Simulation summary

Formula & Space group & Theory & Remark & Bulk modulus [GPa] & experiment \\
\hline
La$_{2}$RuAlO$_{6}$ & P4/mmm, No. 123 & PET-OMat-S (machine-learned potential) & - & 186 & - \\
CoNiAl & F$\bar{4}$3m, No. 216 & SevenNet-l3i5 (machine-learned potential) & - & 141 & - \\
δ-VN & - & DFT (PBEsol) & - & 341 & VN (B1, Fm-3m): bulk modulus = 268 GPa (film on MgO substrate) \\
AuNiSnBi & P3m1, No. 156 & MACE-MPA-0 (machine-learned potential) & - & 83 & - \\
Mo$_{3}$SiC$_{4}$ & P$\bar{4}$3m, No. 215 & PET-OMat-S (machine-learned potential) & - & 217 & - \\
Ta$_{5}$NbC$_{6}$ & Cmmm, No. 65 & MACE-MPA-0 (machine-learned potential) & - & 377 & - \\
Hf2WGeO8 & P2 & PET-OMat-S (machine-learned potential) & - & 129 & - \\
CdSrNF & R3m, No. 160 & SevenNet-0 (machine-learned potential) & doubtful: it relaxed to a cell whose proportions differ from the given one's by over 8% & 33 & - \\